Calculated properties

With ωB97X-D3(BJ), we obtain for the gas-phase reaction between SiHCl3 and atomic Br yielding SiCl3 and HBr by abstraction a d(Br–H) of the new bond in the second product of 1.42 Å, a Mayer bond order of the new Br-H bond in the second product of 0.99 and a Hirshfeld charge on Br in the second product of -0.10 e.
Calculations on the band of the antisymmetric deformation of CH3 bonded to O (4 modes per cell) at the reacting site after the step O-H* + O-Hf(OMe)3* → (O)2Hf(OMe)2* + MeOH (earlier: Hf(OMe)4 monomer binds at O-H and loses OMe as MeOH) on a-SiO2 with 4.1 surface OH sites per nm² (computational cell 1.5 nm² in area) with DFT (PBEsol) (remark: such values missed their lab check in r2SCAN+rVV10; one small patch, and a learned potential made the glass; the product may have lower forms) yield an ω_harm (intensity-weighted mean) of 1424 cm-1.
Calculations on an N atom (in C8H24N4Ta; bonded to 2 C and Ta, and to In of the surface) of the adsorbed product of the step O-H* + Ta(NMe2)5 → O-Ta(NMe2)4* + HNMe2 on hydroxylated bixbyite In2O3(111), with 3.4 bridging OH per nm² (coverage 0.56 per nm²) with r2SCAN ΔSCF on r2SCAN+rVV10 geometries (remark: its lab check passed, but had no case like this; the product may have lower forms) yield a N 1s BE (vs. E_vac of the adsorbate-free surface, one-point calibration to experiment) of 402.27 eV.
Calculations on an N vacancy near the interface of pseudomorphic Al0.5Ga0.5N on GaN(0001) (6.1 Å into the GaN from interface 2, the N face, (000-1), of GaN against Al0.5Ga0.5N, at a site bonded to 4 Ga) with hybrid DFT (HSE06) (remark: one site in one model; shallow levels aren't counted) yield a lowest-energy charge state with the Fermi level at the GaN valence band edge of 3 e and a q (EF at GaN CBM) of -1 e.
Calculations on tetragonal ZrO2:Y,Mo (P42/nmc, 6.25% Y and 3.12% Mo relative to all cations) (fully relaxed, single Zr29Y2MoO64 SQS) with DFT (r2SCAN) (remark: not checked against measurements) yield an orientationally averaged ε∞ of 5.06.
With PBEsol on r2SCAN geometries, we obtain for niobium diffusion by exchange with a vacancy in vanadium nitride (space group P-6m2) (occupying the V lattice site, associated with a missing V atom) (remark: the same calculation in r2SCAN missed its lab check) an Ea for diffusion at constant cv of 2.41 eV.
With DFT (r2SCAN), we obtain for the hydrogen–oxygen complex (H_i–O_i) in polar orthorhombic hafnium oxide (space group Pca21) (charge -3, C1 symmetry, local vibrational mode: the 4th highest of 4, mostly of atoms other than the defect's H and O) (remark: its lab check passed, but had no case like this; may lie within the host's longitudinal optical band) a harmonic vibrational wavenumber of 805 cm-1 and a harmonic vibrational frequency with ¹⁸O substituted for ¹⁶O at the defect O atom of 802 cm-1.
With LAK on r2SCAN geometries, we obtain for a Zn atom (bonded to 4 O; 3.94 Å from the defect) at an O vacancy holding one H (charge +1; as H on metal; the missing O was bonded to 3 In and 1 Zn; nearest metals In at 2.3 Å, In at 2.4 Å, In at 2.4 Å, Zn at 2.7 Å and In at 2.9 Å) in amorphous indium zinc oxide with an atomic In:Zn ratio of 2:1 (remark: such values missed their lab check; a learned potential made the glass; the structure isn't a minimum in HSE06; includes a lasting rearrangement of the glass) a ⁶⁷Zn quadrupolar coupling constant C_Q of 45.9 MHz.
Calculations on an interstitial titanium atom (Ti_i) in cubic gallium arsenide (+1 charge state with 3 unpaired e⁻) with DFT (r2SCAN) yield a titanium–gallium distance for the 4 closest gallium neighbors of 2.63 Å, a Ti–Ga bond-stretching force constant (4 nearest Ga neighbours) of 3.7 eV/Å², a titanium–arsenic distance for the 6 closest arsenic neighbors of 2.86 Å and a Ti–As bond-stretching force constant (6 nearest As neighbours) of 2.1 eV/Å².
With ωB97X-D3(BJ), we obtain for the reactant complex of the gas-phase ligand exchange Mo((CH3)3CN)2(N(CH3)2)2 + BH3 → MoH((CH3)3CN)2(N(CH3)2) + BH2N(CH3)2 (S = 0) a S_rel (298 K, 1 bar, separated reactants as zero) of -185.7 J/(mol K), a length of the extra molybdenum-boron bond connecting the two reaction partners of 2.41 Å, a Mo-B Mayer bond order (extra bond between the reactants) of 0.26, a length of the extra molybdenum-hydrogen bond connecting the two reaction partners of 2.31 Å, a Mo-H Mayer bond order (extra bond between the reactants) of 0.13 and a net charge of the first reactant fragment from Hirshfeld population analysis of 0.28 e.
Calculations on F loss from WF6* to give WF5* and F* on the Si-terminated (112) facet of tetragonal-phase WSi2 already carrying 18.5 W adatoms per nm² (slab area 1.24 × 10⁻¹⁴ cm² per cell) with harmonic transition-state theory on RPBE//rev-vdW-DF2 (remark: an adsorbed state may be short-lived; it may split as it lands; the layer is metastable; only an estimate, as no saddle converged; may be too fast, as any rise to the separated fragments isn't counted) yield a 200 °C forward rate constant, log10(k/s⁻¹) of 12.7, a 300 °C forward rate constant, log10(k/s⁻¹) of 12.7 and a 400 °C forward rate constant, log10(k/s⁻¹) of 12.7.
Calculations on the etch step (*NH)2(*O)Si(OH) + H2O(g) → (*NH)2Si(OH)2 + *OH (H2O breaking the Si-O back bond) on amorphous Si2N2O with 1.7 NH2, 3.4 OH and 3.4 NH per nm² (at the Si that starts bonded to O at 1.62, O at 1.66, N at 1.70 and N at 1.73 Å, whose 1.66 Å bond breaks, 1.18 nm² cell) with r2SCAN+rVV10 (remark: not checked against measurements; its edge-sharing tetrahedra may be unusually reactive; one patch of a glass that a learned potential made; one site of one small amorphous model; the surface is metastable, as it has a lower form) yield a reaction energy ΔEr (product relative to isolated reactants) of -0.52 eV.
Calculations on the band of the Ga-N stretch of NH bonded to Ga and Si (mixed with the Si-N stretch of NH bonded to Ga and Si; one mode per cell) at the reacting site after the step N-H* + SiMe3(NMe2) → N-SiMe3* + HNMe2 on GaN(10-10), with one NH2 on each top Ga and one H on each top N (1.0 nm² cell) with r2SCAN+rVV10 (remark: not checked against measurements; the product may have lower forms) yield an infrared band strength per cell for out-of-plane polarisation of 1.6 km/mol.
With rev-vdW-DF2, we obtain for HCOOH* → HCO* + OH* on CO-precovered Mo(321) (9.0 CO/nm²) (slab area 1.11 × 10⁻¹⁴ cm² per cell) (remark: this method missed its lab check on clean surfaces' barriers; the layer has a lower arrangement that the search missed; the barrier may be too high, as the path starts above the reactants' lowest state; the layer rearranges into a higher form than its reference, and a lower one may exist; the search may have missed a lower arrangement of the layer) an ETS(covered) − ETS(clean), both relative to the gas phase of 0.66 eV.
With r2SCAN+rVV10, we obtain for a gain peak (mostly the twist of CH2 bonded to C and Si) in the infrared difference spectrum (after less before, reacting groups only, field normal to the surface, 20 cm-1 line width) of the step Si-H* + Si(nPr)Cl3 → Si-Si(nPr)Cl2* + HCl on Si(100)-(2×1) with the dangling bond of each dimer atom saturated by H (computational cell 1.2 nm² in area) (remark: not checked against measurements; the product may have lower forms) an IR intensity gain per cell, expressed as a single line of equal peak height of 1.0 km/mol.
Calculations on an N atom (in C4H12NSi; bonded to 2 C and Si, and to Ta of the surface) of reacted SiMe2(NMe2)2 (split into C4H12NSi (on Ta), C2H5N (on Ta) and H (on Ta)) on clean Ta(110) (at a coverage of 0.81/nm²) with PBEsol ΔSCF on r2SCAN+rVV10 geometries (remark: its lab check passed, but had no case like this; other products may be lower) yield a binding energy of the N 1s photoemission line (zero at the Fermi level, calibrated using one measured line) of 399.23 eV.
Calculations on the nitrogen-vacancy–oxygen complex near the interface of SiO2-capped GaN(1-100) (0.5 Å from interface 1 on the GaN side) with DFT (r2SCAN) (remark: one site in one model; the same calculation in HSE06 missed its lab check) yield an E(+1/-1) − EV, with EV of GaN of 2.35 eV.
With G0W0@ωB97X-D3(BJ)//ωB97X-D3(BJ), we obtain for gaseous Ru(MeCp)(NH2) (name: amido(methylcyclopentadienyl)ruthenium) (remark: not checked against measurements) a binding energy of the occupied level numbered 19 from the HOMO, degenerate sets counted once of 23.9 eV, a binding energy of the occupied level numbered 20 from the HOMO, degenerate sets counted once of 25.0 eV and a binding energy of the occupied level numbered 21 from the HOMO, degenerate sets counted once of 26.9 eV.
With DFT (r2SCAN), we obtain for an O atom (bonded to 2 In, 1 Ga and 1 Zn at 1.83 to 2.42 Å) in non-crystalline In–Ga–Zn oxide with [In]:[Ga]:[Zn] = 2:1:3 (melt-quench model no. 7, without defects) (remark: such values missed their lab check; a learned potential made the glass) a ¹⁷O quadrupole coupling constant (C_Q) of -2.58 MHz and an electric field gradient asymmetry parameter of 0.30.
With r2SCAN + one-dimensional multiphonon theory with HSE06 coupling, we obtain for an interstitial oxygen atom (O_i) in wurtzite aluminum nitride (space group P63mc) (μ_tot(q = -1) = 1 μB, μ_tot(q = -2) = 0 μB, q = -2 in a metastable atomic configuration) (remark: one charge is never the lowest (negative U); one vibration describes it poorly; other routes probably dominate; such values missed their lab check badly, and real capture can be far faster) a σp (direct multiphonon, 300 K, q = -2) of 2.4e-18 cm².
Calculations on atomic B on the stepped Rh(211) surface (1.4 × 10¹⁴ B atoms/cm², lowest-energy position) with rev-vdW-DF2 yield a ν_min(B) (lowest of 3 modes, fixed host) of 287 cm-1, a middle of the three vibrational frequencies of B (host atoms fixed) of 567 cm-1 and a highest of the three vibrational frequencies of B (host atoms fixed) of 581 cm-1.
Calculations on the decomposition of surface-bound Al(CH3)2 to surface-bound Al(CH3) and CH3 on aluminum-terminated NiAl(100) with harmonic transition-state theory on RPBE//rev-vdW-DF2 yield a 200 °C forward rate constant, log10(k/s⁻¹) of 11.7, a 300 °C forward rate constant, log10(k/s⁻¹) of 11.9, a 400 °C forward rate constant, log10(k/s⁻¹) of 12.0 and a log10 of the reverse reaction rate per site in s⁻¹ at unit coverages and 300 °C of 2.6.
Calculations on SiH3CH3(ads) → CH3(ads) + SiH3(ads) on Si-terminated TiSi2(111) (C54 phase) precovered with 17.6×10¹⁴ Ti atoms/cm² (slab area 1.36 × 10⁻¹⁴ cm² per cell) with harmonic transition-state theory on optB88-vdW//rev-vdW-DF2 (remark: the same calculation in rev-vdW-DF2 missed its lab check on clean surfaces' barriers; the program warned about an electronic state; an adsorbed state may be short-lived; it may split as it lands; the barrier may be far too high, as the path may not begin at the reactant's lowest pose; the path may rise further; only an estimate, as no saddle converged; further bonds break past the saddle) yield a 200 °C forward rate constant, log10(k/s⁻¹) of -3.8, a 300 °C forward rate constant, log10(k/s⁻¹) of -0.6 and a 400 °C forward rate constant, log10(k/s⁻¹) of 1.5.
With PBEsol at r2SCAN's lattice, we obtain for the nitrogen–vacancy complex (N_O–V_O) in tetragonal tin monoxide (charge -1, C1 but nearly C2 symmetry, local vibrational mode: the only one) (remark: its lab check passed, but had no case like this; may lie within the host's longitudinal optical band) a harmonic vibrational wavenumber of 543 cm-1.
Calculations on the carbon–calcium complex (C_O–Ca_Al) in sapphire (alumina) (charge 0, spin 1/2, about C1 symmetry, nucleus: O with 3 Al at 1.82 to 2.07 Å, 2.38 Å from the atom with the most spin) with hybrid DFT (HSE06) (remark: this charge is never the stable one) yield a p-orbital spin population in the atom's PAW sphere of 0.095 electrons.
With DFT (r2SCAN), we obtain for H diffusion along the Σ7 (21-30)[0001] symmetric tilt grain boundary in hcp Ru (remark: this method missed its lab check) a relative stability of substitutional H (energy above the lowest-energy H state there) of 1.00 eV and an energy of interstitial H above the most favourable H configuration there of 0.00 eV.
With hybrid DFT (HSE06), we obtain for monoclinic ZrO2 (P21/c) alloyed with Ba and Mo at 3.12% and 3.12% of the metal sites, respectively (fully relaxed, single Zr30BaMoO64 SQS) (remark: not checked against measurements) an orientationally averaged ε∞ of 4.57.
With transition-state theory with Eckart tunneling on ωB97M-V//ωB97X-D3(BJ), we obtain for the gas-phase reaction Hf(CH3O)3Cp + SiH(OSiH3)3 → Hf(Si(OSiH3)3)(CH3O)3 + CpH (second reactant: a molecular model of a hydride; surface modeled: silica) (remark: not checked against measurements; another of the model's groups binds in the highest saddle, which may lie too low) a log10(k∞/cm³ molecule⁻¹ s⁻¹) at 100 °C of -50.1, a log10(k∞/cm³ molecule⁻¹ s⁻¹) at 200 °C of -43.1, a log10(k∞/cm³ molecule⁻¹ s⁻¹) at 300 °C of -38.4 and a log10(k∞/cm³ molecule⁻¹ s⁻¹) at 400 °C of -35.1.
Calculations on gas-phase ligand exchange between SiCl2(CH3)2 and Al(CH3)3 to form SiCl(CH3)3 and Al(CH3)2Cl with PW6B95-D3(BJ)//ωB97X-D3(BJ) (remark: not checked against measurements) yield a heat of reaction ΔH at 298 K of -74.0 kJ mol⁻¹.
Calculations on a freestanding (010)-oriented antipolar Pbca ZrO2 thin film with a thickness of 6 cation layers (2 adsorbed HF per face per 51 Å² surface unit cell, indices based on a 10.1 × 5.3 × 5.1 Å unit cell) with one-shot HSE06 on r2SCAN+rVV10 orbitals and geometries (remark: not checked against measurements; sensitive to the arrangement of H; the k-mesh can miss a band edge) yield an average bulk-based EA of the two surfaces of 2.99 eV.
Calculations on the etch step (*C)2(*CF)CF + HF(g) → (*C)2CF2 + *CHF (HF breaking the C-C dimer bond) on dimer-reconstructed diamond(100)-(2×1) capped with one F per dimer atom (simulation box with 1.01 nm² in-plane area) with r2SCAN+rVV10 yield a dipole change Δμ per cell along the outward surface normal (TS minus starting surface) of -0.25 e Å and an outward supercell dipole with surface-bound products minus that of the starting surface of -0.01 e Å.
Calculations on an O atom (bonded to 4 Zn at 1.95 to 2.12 Å) in non-crystalline In–Ga–Zn oxide with [In]:[Ga]:[Zn] = 1:3:6 (melt-quench model no. 7, without defects) with DFT (r2SCAN) (remark: such values missed their lab check; a learned potential made the glass) yield a ¹⁷O quadrupole coupling constant (C_Q) of 4.38 MHz and an electric field gradient asymmetry parameter of 0.21.